Crystal	System	Method	Remark	Result
two-atom system of uncharged Y and Tl in free space	head-on impact, CM-frame energies, lowest electronic state obtained	scalar-relativistic PBE0	not checked against measurements	classical turning point at 300 eV 0.982 Å; classical turning point at 1000 eV 0.733 Å; classical turning point at 3000 eV 0.532 Å
two-atom system of uncharged Be and F in free space	head-on impact, CM-frame energies, lowest electronic state obtained	scalar-relativistic PBE0	not checked against measurements	classical turning point at 1 eV 0.962 Å; classical turning point at 3 eV 0.930 Å; classical turning point at 10 eV 0.849 Å; classical turning point at 30 eV 0.724 Å; classical turning point at 100 eV 0.536 Å; classical turning point at 300 eV 0.3342 Å
two-atom system of uncharged Y and Pb in free space	head-on impact, CM-frame energies, lowest electronic state obtained	scalar-relativistic LDA	not checked against measurements; lacks spin-orbit coupling, which matters here	classical turning point at 1 eV 2.117 Å; classical turning point at 3 eV 2.012 Å; classical turning point at 10 eV 1.809 Å; classical turning point at 30 eV 1.560 Å; classical turning point at 100 eV 1.254 Å
two-atom system of uncharged Fe and In in free space	head-on impact, CM-frame energies, lowest electronic state obtained	scalar-relativistic LDA	not checked against measurements	classical turning point at 1 eV 1.863 Å; classical turning point at 3 eV 1.764 Å; classical turning point at 10 eV 1.582 Å; classical turning point at 30 eV 1.356 Å; classical turning point at 100 eV 1.089 Å; classical turning point at 300 eV 0.838 Å
two-atom system of uncharged H and Xe in free space	head-on impact, CM-frame energies, lowest electronic state obtained	scalar-relativistic MP2	not checked against measurements	classical turning point at 1 eV 1.870 Å; classical turning point at 3 eV 1.477 Å; classical turning point at 10 eV 1.113 Å; classical turning point at 30 eV 0.836 Å; classical turning point at 100 eV 0.567 Å; classical turning point at 300 eV 0.3681 Å
an isolated pair of neutral Se and Te atoms	lowest electronic state found, head-on collision, by centre-of-mass energy	scalar-relativistic LDA	not checked against measurements	classical turning point at 1 eV 1.836 Å; classical turning point at 3 eV 1.777 Å; classical turning point at 10 eV 1.643 Å; classical turning point at 30 eV 1.443 Å; classical turning point at 100 eV 1.165 Å; classical turning point at 300 eV 0.915 Å
two-atom system of uncharged B and Te in free space	head-on impact, CM-frame energies, lowest electronic state obtained	scalar-relativistic MP2	not checked against measurements	classical turning point at 1 eV 1.500 Å; classical turning point at 3 eV 1.445 Å; classical turning point at 10 eV 1.317 Å; classical turning point at 30 eV 1.123 Å; classical turning point at 100 eV 0.850 Å; classical turning point at 300 eV 0.622 Å
two-atom system of uncharged Ag and Os in free space	head-on impact, CM-frame energies, lowest electronic state obtained	scalar-relativistic r2SCAN	not checked against measurements	classical turning point at 300 eV 0.969 Å; classical turning point at 1000 eV 0.736 Å; classical turning point at 3000 eV 0.542 Å